First-principles data

GeSi3C4 in No. 156, biaxially strained by -1.5% in the (0001) plane, cell otherwise fixed
functional: DFT (PBEsol)
remark: without LO-TO splitting
ω_max(Γ): 919 cm⁻¹

SbBP2 in P3m1
functional: PET-MAD-S 1.6 (machine-learned potential)
remark: without LO-TO splitting
ω_max(Γ): 647 cm⁻¹

Sn2SSe in P4/mmm, on the lattice of Cd2SSe
functional: DFT-LDA
remark: without LO-TO splitting
ω_max(Γ): 180 cm⁻¹

CsKAgGaCl6 in No. 131
functional: PET-OMat-S (machine-learned potential)
remark: without LO-TO splitting
ω_max(Γ): 271 cm⁻¹